Computed values

Calculations on a Ga atom (bonded to 4 O; 3.56 Å from the defect) at an O vacancy holding one H (charge -1; as H on metal; the missing O was bonded to 4 In; nearest metals In at 2.2 Å, In at 2.3 Å, In at 2.5 Å, In at 2.6 Å and Ga at 3.5 Å) in amorphous phase of In-Ga-Zn-O with 3:1:1 cation stoichiometry with r²SCAN (remark: not checked against measurements; a learned potential made the glass; it may ionize in a larger cell; metals trap two of the electrons, and in HSE06 such forms are almost never as stable as charge +1; without the cell's charged background, about 0.2 eV higher per unit of positive charge; with the core hole its sign may differ) yield an initial-state Ga 1s core-level binding energy shift relative to the Ga average in the defect-free film of 0.47 eV and a Ga 1s binding energy shift without final-state effects, relative to the same atom in the absence of the defect of 0.10 eV.

With r²SCAN, we obtain for a Ga atom (bonded to 4 O; to 5 O without the defect; 2.61 Å from the defect) at interstitial H (charge -1; as a hydroxyl; nearest metals Zn at 2.4 Å, Ga at 2.5 Å, Ga at 2.5 Å, Ga at 2.6 Å and Zn at 3.3 Å) in amorphous phase of In-Ga-Zn-O with 2:1:3 cation stoichiometry (remark: not checked against measurements; a learned potential made the glass; metals trap two of the electrons, and in HSE06 such forms are almost never as stable as charge +1; includes a lasting rearrangement of the glass; without the cell's charged background, about 0.2 eV higher per unit of positive charge; with the core hole its sign may differ) an initial-state Ga 1s core-level binding energy shift relative to the Ga average in the defect-free film of -0.27 eV and a Ga 1s binding energy shift without final-state effects, relative to the same atom in the absence of the defect of -0.15 eV.

With r²SCAN, we obtain for a Ga atom (bonded to 4 O; to 5 O without the defect; 2.28 Å from the defect) at an O vacancy holding two H (charge 0; as two H on metals; the missing O was bonded to 2 In, 1 Ga and 1 Zn; nearest metals In at 2.0 Å, In at 2.2 Å, Ga at 2.3 Å, Zn at 2.8 Å and Ga at 3.3 Å) in amorphous phase of In-Ga-Zn-O with 3:1:2 cation stoichiometry (remark: not checked against measurements; a learned potential made the glass; includes a lasting rearrangement of the glass; with the core hole its sign may differ) an initial-state Ga 1s core-level binding energy shift relative to the Ga average in the defect-free film of 0.26 eV and a Ga 1s binding energy shift without final-state effects, relative to the same atom in the absence of the defect of 0.14 eV.

Calculations on a Ga atom (bonded to 4 O; 3.35 Å from the defect) at an O vacancy (charge 0; the missing O was bonded to 1 In and 2 Ga; nearest metals Ga at 1.3 Å, In at 1.9 Å, Ga at 2.0 Å, Zn at 3.3 Å and Ga at 3.4 Å) in amorphous phase of In-Ga-Zn-O with 1:4:1 cation stoichiometry with r²SCAN (remark: not checked against measurements; a learned potential made the glass; with the core hole its sign may differ) yield an initial-state Ga 1s core-level binding energy shift relative to the Ga average in the defect-free film of -0.19 eV and a Ga 1s binding energy shift without final-state effects, relative to the same atom in the absence of the defect of -0.04 eV.